Simulation summary

* HfZrSe$_{2}$Te$_{2}$, nanosheet: MS2 work function 4.9 eV
* NaGaSSe, nanosheet: DFT-PBE (remark: doubtful) work function 7.4 eV
* SeMoO$_{6}$, nanosheet: DFT (LDA) (remark: doubtful) work function 8.6 eV
* NbWSe$_{3}$S, nanosheet: DFT-PBE work function 5.5 eV